DFT results

BaB2O3(OH)2 [P2/c] / r2SCAN / bulk modulus 93 GPa
Al4Au3La2Ru [P-4m2, No. 115] / r2SCAN / states at the Fermi level 0.47 per eV per atom
Fe2IrSi [P4mm, No. 99] / r2SCAN / colour CIELAB (L*) 80 / colour CIELAB (a*) 2 / colour CIELAB (b*) 9 / colour CIELAB (C*) 9
CeAgTeSe [R-3m] / r2SCAN+rVV10 / electron density of states mass 18 m_e / effective density of conduction states at 300 K 1.9e+21 per cm³ / distance to the next conduction band of its spin 0.00 eV / hole mass 14 m_e / hole density of states mass 8.9 m_e / effective density of valence states at 300 K 6.7e+20 per cm³
CTi2Zn MAX phase / r2SCAN / absorption of a small sphere in water (400 to 700 nm) 15 μm²/μm³ / absorption of a small sphere in water (700 to 1350 nm) 7.7 μm²/μm³
Ca2Ir2Sb [C2/c, No. 15] / r2SCAN / formation energy -0.71 eV/atom
CoIrO8Sc2 [Cmmm, No. 65] / r2SCAN+U / mean Bader basin volume (Co) 8.3 Å³ / mean Bader basin volume (Sc) 8.3 Å³ / mean Bader basin volume (Ir) 10.1 Å³ / mean Bader basin volume (O) 12.6 Å³
CrMn6GaN2 [P4/mmm] / r2SCAN (remark: metallic, and in good metals electrons carry most of the heat) / bulk over shear modulus 1.52 / longitudinal sound speed 6.03 km/s / transverse sound speed 3.57 km/s / mean sound speed 3.95 km/s / Debye temperature 506 K / minimum lattice thermal conductivity 1.4 W/(m K)
Fe3Li2O8Sb [P6_3mc, No. 186] / r2SCAN+U shifted to the HSE06 gap / refractive index at long wavelengths 2.05 / electronic permittivity 4.20 / refractive index at 589 nm 2.13 / birefringence at long wavelengths 0.051 / birefringence at 589 nm 0.066 / Abbe number 17
AuIr2Y3Zn3 [P-62m, No. 189] / r2SCAN / interband ε2 (3 eV) 16 / interband ε2 (5 eV) 7.1
LaP2Y [R-3m, No. 166] / r2SCAN+rVV10 / volume 25.1 Å³/atom
Al2ScZn [P4/mmm, No. 123] / r2SCAN (remark: metallic, and in good metals electrons carry most of the heat) / electronic thermal conductivity by Wiedemann Franz at 300 K 97 W/(m K) / bulk over shear modulus 1.19 / longitudinal sound speed 6.88 km/s / transverse sound speed 4.33 km/s / mean sound speed 4.76 km/s / Debye temperature 554 K / minimum lattice thermal conductivity 1.3 W/(m K)
Cs6S4Zn [P6_3mc, No. 186] / r2SCAN+rVV10 / electron density of states mass 0.48 m_e / effective density of conduction states at 300 K 8.3e+18 per cm³ / distance to the next conduction band 0.62 eV / hole mass 3.0 m_e / hole density of states mass 2.5 m_e / effective density of valence states at 300 K 9.8e+19 per cm³
Mn2Na14O9 [P-3, No. 147] / r2SCAN+U / electron density of states mass 0.21 m_e / effective density of conduction states at 300 K 2.4e+18 per cm³ / distance to the next conduction band of its spin 1.99 eV / distance to the conduction bottom of the other spin 0.25 eV / hole mass 39 m_e / hole density of states mass 22 m_e
Al6Fe5 [Immm, No. 71] / r2SCAN / magnetic moment 0.00 μB/atom
AuBiOS [C2/m, No. 12] / r2SCAN / bulk over shear modulus 1.81 / longitudinal sound speed 2.99 km/s / transverse sound speed 1.68 km/s / mean sound speed 1.87 km/s / Debye temperature 210 K / minimum lattice thermal conductivity 0.50 W/(m K)
CaMg2Ni [Cmcm, No. 63] / r2SCAN / reflectance (450 nm) 69 % / reflectance (550 nm) 68 % / reflectance (633 nm) 66 % / reflectance (650 nm) 65 %
Bi2MnO6Y [P1, No. 1] / r2SCAN+U / calculated band gap 1.94 eV
Cr5RbTe8 [C2/m, No. 12] / HSE06 / calculated gap of one spin 1.42 eV
CaMgPd [P-62m, No. 189] / r2SCAN / unscreened plasma energy of free electrons 4.36 eV / least unscreened plasma energy over polarisations 4.17 eV / lowest plasmon 8.80 eV / plasmonic quality −ε1/ε2 at 633 nm 1.6 / sunlight absorbed by an opaque piece 28 % / daylight through a 10 nm film 46 %
FePtSb4 [P2/m] / r2SCAN (remark: metallic, and in good metals electrons carry most of the heat) / bulk over shear modulus 1.80 / longitudinal sound speed 4.20 km/s / transverse sound speed 2.37 km/s / mean sound speed 2.64 km/s / Debye temperature 279 K / minimum lattice thermal conductivity 0.63 W/(m K)
C13H18ClNO [P-1, No. 2] / r2SCAN+rVV10 shifted to the HSE06 gap / onset of direct absorption at 1 per μm 4.70 eV / calculated onset above band gap 0.01 eV / onset of direct absorption at 10 per μm 4.77 eV / direct absorption at 589 nm 0.00 per μm / efficiency of an ideal solar cell 0.5 μm thick by direct absorption 0.0 %
CrPd4V [P4/mmm, No. 123] / r2SCAN / log moment slope with log volume 1.07 / hydrostatic bulk modulus 175 GPa
AgRuY2 [P4/mmm, No. 123] / r2SCAN / mean interband ε2 from 800 to 2500 nm 24